Calculated properties

Within DFT-r2SCAN, YZrCu₂Ga₂ (#187) is found to have an interband ε2 (0.5 eV) of 84, an interband ε2 (0.75 eV) of 35, an interband ε2 (1 eV) of 21, an interband ε2 (1.25 eV) of 25, an interband ε2 (1.5 eV) of 20 and an interband ε2 (2 eV) of 15. Within DFT-r2SCAN, CaTl₃ (#221) is found to have an interband ε2 (3 eV) of 3.1 and an interband ε2 (5 eV) of 5.5. MgRuSn (#107) was studied in DFT-r2SCAN, where its interband ε2 (3 eV) equals 17 and its interband ε2 (5 eV) equals 12. Within DFT-r2SCAN, LaNiCuZn (#160) is found to have an interband ε2 (0.5 eV) of 61, an interband ε2 (0.75 eV) of 37, an interband ε2 (1 eV) of 33, an interband ε2 (1.25 eV) of 21, an interband ε2 (1.5 eV) of 24 and an interband ε2 (2 eV) of 16. YMnNiSi2 (I-4m2) was studied in DFT-r2SCAN, where its interband ε2 (3 eV) equals 13 and its interband ε2 (5 eV) equals 8.5. Sc₂Zr₃TaN₆ (#12) was studied in DFT-r2SCAN, where its interband ε2 (0.5 eV) equals 107, its interband ε2 (0.75 eV) equals 84, its interband ε2 (1 eV) equals 25, its interband ε2 (1.25 eV) equals 10, its interband ε2 (1.5 eV) equals 5.2 and its interband ε2 (2 eV) equals 1.9. Within DFT-r2SCAN, Ba₃Au₂In₄ (#12) is found to have an interband ε2 (0.5 eV) of 42, an interband ε2 (0.75 eV) of 24, an interband ε2 (1 eV) of 24, an interband ε2 (1.25 eV) of 26, an interband ε2 (1.5 eV) of 24 and an interband ε2 (2 eV) of 21. Dy4FeGa12 (Im-3m) was studied in DFT-r2SCAN, where its interband ε2 (0.5 eV) equals 105, its interband ε2 (0.75 eV) equals 56, its interband ε2 (1 eV) equals 51, its interband ε2 (1.25 eV) equals 42, its interband ε2 (1.5 eV) equals 36 and its interband ε2 (2 eV) equals 27.